Computed values

According to HISS, Ga$_2$V$_2$Y (space group I4/mmm, No. 139) (at 20 gigapascals) has a theoretical energy gap of 0.00 eV.

At the DFT-HSE06 level, La2Ag2O5 (space group C2/m) (-4.5% biaxial strain in the (100) plane) shows a theoretical energy gap of 0.00 eV.

According to optB88-vdW, In2C3N6 (space group C2/m) (on the lattice of Y2C3N6) has a theoretical energy gap of 0.30 eV.

According to HSEsol+SOC, Pb$_2$Y (space group Cmcm, No. 63) has a theoretical energy gap of 0.00 eV.

At the M06-SX level, LiPt$_2$Y (space group I4/mmm, No. 139) (in the YPt$_2$Cu lattice) shows a theoretical energy gap of 0.00 eV.

At the HISS+SOC level, Rb2NaTa3O9 (space group P-3m1) shows a theoretical energy gap of 4.22 eV.

According to RS-DDH, Cd$_3$HgSe$_2$Te$_2$ (space group Amm2, No. 38) (in the PbCd$_3$Se$_2$Te$_2$ lattice) has a theoretical energy gap of 0.73 eV.

At the DFT-PBEsol level, NaBiO2 (space group C2/c) shows a theoretical energy gap of 0.99 eV.

At the mBJ level, KHS (space group Cmcm, No. 63) shows a theoretical energy gap of 5.34 eV.

At the HSE12s level, CuMgBa (space group P4/nmm, No. 129) shows a theoretical energy gap of 0.00 eV.

According to DFT-HSE06, GaRh$_2$Mn (space group Fm-3m, No. 225) (uniaxial [001] strain of +1.5%, laterally clamped) has a theoretical energy gap of 0.00 eV.

According to HSE06+D3(BJ), Nb$_2$ZrSe$_4$Te$_2$ (space group P3m1, No. 156) has a theoretical energy gap of 0.00 eV.